Calculated properties

## tetragonal Ti2TaNi2Al5 intermetallic in P4/mbm, #127
HSE12s results
density of states within about 0.4 eV of the Fermi level: 0.459 states/eV per atom

## Sr2Ir3Rh in R-3m
hybrid DFT (HSE06) results
density of states within about 0.4 eV of the Fermi level: 0.592 states/eV per atom

## PtPd5 in P-6m2, (11-20) surface, 8.2 Å film
hybrid DFT (HSE06) results
calculated band gap: 0.0 eV

## monoclinic scandium gallium nitride Sc3GaN4 in C2/m, #12, (010)-oriented surface, thickness t = 7.8 Å
r²SCAN+rVV10+SOC results
calculated band gap: 1.0 eV

## hexagonal GdInO3, Mn_{In}, 1-in-6 replacement
hybrid DFT (HSE06) results
calculated widest gap near the Fermi level: 3.072 eV
calculated gap between filled and empty levels: 3.072 eV
net spin moment of the cell: 46 μB
largest spin moment on one atom: 6.844 μB

## orthorhombic cesium chromium iodide CsCrI3 in Pbcn, #60, Te_{I} (site 1 of 2), 1-in-24 replacement
PET-OMat-S (machine-learned potential) results
remark: doubtful: a reported test of magnetic order or of stability may not show what is said of it
substitution energy: 0.8 eV

## Hf4N5 in I4/m
DFT-PBEsol results
density of states within about 0.4 eV of the Fermi level: 0.178 states/eV per atom

## cubic SrAuBi intermetallic in F-43m, #216, (110)-oriented surface, thickness t = 5.0 Å
BEEF-vdW results
ionization energy: 3.1 eV

## orthorhombic MgZn3Si2O8 in Imm2, #44, Al_{Mg}, 1-in-4 replacement
DFT (LDA) results
calculated widest gap near the Fermi level: 2.427 eV
calculated gap between filled and empty levels: 0.000 eV

## trigonal VPt4SSe9 in P3m1, #156, v_{Pt}^{0} (site 3 of 4), vs. pure elements, 45 atoms/cell
rVV10 results
defect formation energy: 2.7 eV

## triclinic Ta7Mo intermetallic in P-1, #2
vdW-DF3-opt2 results
density of states within about 0.4 eV of the Fermi level: 1.201 states/eV per atom

## monoclinic gallium aluminum antimonide GaAl3Sb4 in Cc, #9, Zn_{Al} (site 1 of 3), 1-in-12 replacement
DFT (LDA) results
calculated widest gap near the Fermi level: 0.938 eV
calculated gap between filled and empty levels: 0.000 eV

## hexagonal VNiGa intermetallic in P6_3/mmc, #194, Ga_{Ni}^{0}, vs. pure elements, 36 atoms/cell
r²SCAN+rVV10 results
remark: doubtful
defect formation energy: 0.7 eV

## hexagonal MnNi3 intermetallic in P6_3/mmc, #194
DFT (r2SCAN) results
energy of formation: -0.2 eV/atom

## rhombohedral nickel tin antimonide NiSnSb in R-3m, #166
hybrid DFT (HSE06) results
density of states within about 0.4 eV of the Fermi level: 0.390 states/eV per atom
shear modulus (Hill average): 22.23 GPa
Young's modulus (Hill average): 61.79 GPa
elastic constant C11: 119.3 GPa
elastic constant C12: 76.87 GPa
elastic constant C13: 84.99 GPa

## monoclinic magnesium zinc oxide MgZn2O3 in Cc, #9, (010)-oriented surface, thickness t = 4.8 Å
HISS results
electron affinity: 2.7 eV